compound	symmetry	system	functional	remark	result
BaLa2Se3	P-3m1	+3.6% shear strain between [11-20] and [0001]	HSE	-	lowest optical phonon at the zone centre (negative if imaginary) 65.14 cm⁻¹
Au1 K4 P2 Rb1	R3̄m, no. 166	-	r²SCAN	-	lowest optical phonon at the zone centre (negative if imaginary) 45.13 cm⁻¹
CrO2	Fm-3m	on the lattice of WO2	r²SCAN	-	lowest optical phonon at the zone centre (negative if imaginary) 235.1 cm⁻¹
Sc2IrPd	P4/mmm	-	HSE	-	lowest optical phonon at the zone centre (negative if imaginary) 92.27 cm⁻¹
antiferrodistortive strontium titanium oxide	-	strained +3.6% in shear between [110] and [001]	PET-MAD-S 1.6 (machine-learned potential)	-	lowest optical phonon at the zone centre (negative if imaginary) -103.4 cm⁻¹
vanadium tetraphosphide	C2/c, no. 15	-0.8% isotropic strain within the (100) plane	r²SCAN	-	lowest optical phonon at the zone centre (negative if imaginary) 163.8 cm⁻¹
Bi1 Lu2 O6 Sb1	R3, no. 146	biaxially strained by +1% in the (0001) plane, cell otherwise fixed	r²SCAN	doubtful	lowest optical phonon at the zone centre (negative if imaginary) 38.29 cm⁻¹; mean electronic relative permittivity 3.961; long-wavelength refractive index (mean over directions) 1.990; birefringence (extraordinary less ordinary index) -0.059
Pt3 Si3 Ti2 Zr1	P3m1, no. 156	-	PET-OMat-S (machine-learned potential)	-	lowest optical phonon at the zone centre (negative if imaginary) 72.39 cm⁻¹